Calculated properties

ZrCl$_{4}$ adsorbed on hydroxylated monoclinic HfO$_{2}$($\bar{1}$11), with 2.3 terminal OH, 2.3 bridging OH and 2.3 H$_{2}$O per nm² (molecular adsorbate, areal density 0.76 nm⁻²) was studied in r²SCAN+rVV10 (remark: a bond of the surface opens), where its shortest bond from adsorbate Cl to surface Hf equals 2.69 Å, its shortest bond from adsorbate Zr to surface O equals 2.13 Å, its shortest hydrogen bond (O-H···Cl, from the surface's H to the acceptor) equals 2.13 Å and its largest change in Zr-Cl bond length on adsorption equals 0.222 Å.